Calculated properties

monoclinic GaVAg2O4 (C2/m)
functional: PBEsol
density: 7.055 g/cm^3
⟨d_NN⟩: 2.015 Å
unit-cell parameter a: 5.106 Å
lattice parameter b: 2.938 Å
c-axis lattice parameter: 12.56 Å
β (conventional cell): 90.51 degrees

tetragonal Pt9MnTa2 (P4/mmm)
functional: r2SCAN
density: 19.41 g/cm^3
⟨d_NN⟩: 2.743 Å
unit-cell parameter a: 3.964 Å
c-axis lattice parameter: 11.83 Å
Ta-site bond length averaged over the 12 nearest neighbours: 2.789 Å

BaCeFe2O6 (P4/mmm)
functional: PBEsol
remark: doubtful
density: 7.241 g/cm^3
⟨d_NN⟩: 2.051 Å
unit-cell parameter a: 3.830 Å
c-axis lattice parameter: 7.585 Å
Fe-site bond length averaged over the 6 nearest neighbours: 1.914 Å

orthorhombic Al2ZnPt5 (Cmmm)
functional: r2SCAN
density: 15.67 g/cm^3
⟨d_NN⟩: 2.635 Å
unit-cell parameter a: 7.357 Å
lattice parameter b: 7.985 Å
c-axis lattice parameter: 3.948 Å
Pt-site bond length averaged over the 12 nearest neighbours: 2.747 Å

BeZn4Se2Te3 (R3m)
functional: HSE06
density: 5.335 g/cm^3
⟨d_NN⟩: 2.495 Å
unit-cell parameter a: 4.147 Å
c-axis lattice parameter: 50.86 Å
Be-site bond length averaged over the 4 nearest neighbours: 2.490 Å

FePdNi (I4mm)
functional: r2SCAN
density: 9.703 g/cm^3
⟨d_NN⟩: 2.532 Å
unit-cell parameter a: 2.659 Å
c-axis lattice parameter: 10.70 Å
shortest interatomic distance involving Pd: 2.647 Å

triclinic C10H7As3 (P-1)
functional: HSE06+D3
density: 2.114 g/cm^3
⟨d_NN⟩: 1.297 Å
unit-cell parameter a: 7.507 Å
lattice parameter b: 7.346 Å
c-axis lattice parameter: 11.06 Å
d_avg (As site to first-shell neighbours): 1.682 Å

monoclinic ScRb2SbS4 (P2/m)
functional: r2SCAN
density: 3.722 g/cm^3
⟨d_NN⟩: 2.821 Å
unit-cell parameter a: 6.932 Å
lattice parameter b: 3.951 Å
c-axis lattice parameter: 7.910 Å
β (conventional cell): 106.4 degrees

ScTi4Tl5 (P4/mmm)
functional: PBEsol
density: 10.60 g/cm^3
⟨d_NN⟩: 2.995 Å
unit-cell parameter a: 3.076 Å
c-axis lattice parameter: 20.83 Å
Tl-site bond length averaged over the 12 nearest neighbours: 3.033 Å

monoclinic Ni4CaSr3O8 (Pm)
functional: r2SCAN
density: 5.521 g/cm^3
⟨d_NN⟩: 2.134 Å
unit-cell parameter a: 5.600 Å
lattice parameter b: 3.307 Å
c-axis lattice parameter: 10.81 Å
β (conventional cell): 90.15 degrees

Ca2LaCuSe4 (Cmmm)
functional: HSE06
density: 4.870 g/cm^3
⟨d_NN⟩: 2.900 Å
unit-cell parameter a: 8.107 Å
lattice parameter b: 11.94 Å
c-axis lattice parameter: 4.218 Å
Cu-site bond length averaged over the 6 nearest neighbours: 2.884 Å

MgSnN2O8 (C2/m)
functional: HSE06
density: 4.096 g/cm^3
⟨d_NN⟩: 1.464 Å
unit-cell parameter a: 7.529 Å
lattice parameter b: 4.896 Å
c-axis lattice parameter: 6.579 Å
β (conventional cell): 90.36 degrees

HgPb4SSe4 (R3m)
functional: HSE06
density: 6.301 g/cm^3
⟨d_NN⟩: 2.800 Å
unit-cell parameter a: 4.310 Å
c-axis lattice parameter: 67.71 Å
Pb-site bond length averaged over the 4 nearest neighbours: 2.971 Å

cubic NiTa3 (Pm-3n)
functional: r2SCAN
density: 15.38 g/cm^3
⟨d_NN⟩: 2.607 Å
unit-cell parameter a: 5.065 Å
Ni-site bond length averaged over the 12 nearest neighbours: 2.831 Å

zinc-blende SiGe (F-43m), -2.4% uniaxial strain along [001]
functional: HSE06
density: 3.954 g/cm^3
⟨d_NN⟩: 2.395 Å
shortest Si–neighbor distance in the first coordination shell: 2.395 Å
longest Si bond length in the first coordination shell: 2.395 Å
avg. transverse strain ε_T: 0.663 %

trigonal U2N2Te (P-3m1)
functional: PBEsol
remark: doubtful
density: 11.46 g/cm^3
⟨d_NN⟩: 2.416 Å
observed: U2N2Te ((Na0.25Bi0.75)2O2Cl type, I4/mmm): density 10.64 g/cm³ (X-ray density)

AgGaTe2 (R3m)
functional: r2SCAN
density: 5.747 g/cm^3
⟨d_NN⟩: 2.645 Å
observed: AgGaTe2 (chalcopyrite, I-42d): density 6.05 g/cm³ (X-ray)

cubic antiperovskite Sr3SiO
functional: r2SCAN
density: 3.976 g/cm^3
⟨d_NN⟩: 2.730 Å
unit-cell parameter a: 5.042 Å
Sr-site bond length averaged over the 2 nearest neighbours: 2.521 Å

tetragonal VZr4Ge3 (I4/mcm)
functional: r2SCAN
density: 7.204 g/cm^3
⟨d_NN⟩: 2.701 Å
unit-cell parameter a: 10.55 Å
c-axis lattice parameter: 5.247 Å
V-site bond length averaged over the 6 nearest neighbours: 2.605 Å

GaLuO3 (Cmcm)
functional: PBEsol
density: 9.316 g/cm^3
⟨d_NN⟩: 2.041 Å
unit-cell parameter a: 3.043 Å
lattice parameter b: 9.714 Å
c-axis lattice parameter: 7.059 Å
Lu-site bond length averaged over the 6 nearest neighbours: 2.295 Å
observed: GaLuO3 (phase not stated): density 8.8 g/cm³

monoclinic Mo4VSc (C2/m)
functional: r2SCAN
density: 8.310 g/cm^3
⟨d_NN⟩: 2.687 Å
unit-cell parameter a: 10.09 Å
lattice parameter b: 3.150 Å
c-axis lattice parameter: 6.351 Å
β (conventional cell): 108.3 degrees

rhombohedral SbBPAs (R3m)
functional: r2SCAN
density: 5.227 g/cm^3
⟨d_NN⟩: 2.138 Å
unit-cell parameter a: 3.181 Å
c-axis lattice parameter: 25.94 Å
Sb-site bond length averaged over the 4 nearest neighbours: 3.034 Å

YB6 (Pm-3m), +2% biaxial strain in the (110) plane
functional: r2SCAN
density: 3.643 g/cm^3
⟨d_NN⟩: 1.832 Å
shortest B–neighbor distance in the first coordination shell: 1.634 Å
longest B bond length in the first coordination shell: 1.760 Å
lattice strain Δd/d_0 of the (110) planes: -1.556 %
observed: unstrained YB6 (Pm-3m): density 3.7 g/cm³

Ca3LuNP2 (Immm)
functional: PBEsol
density: 4.173 g/cm^3
⟨d_NN⟩: 2.500 Å
unit-cell parameter a: 4.487 Å
lattice parameter b: 4.491 Å
c-axis lattice parameter: 14.66 Å
Lu-site bond length averaged over the 2 nearest neighbours: 2.244 Å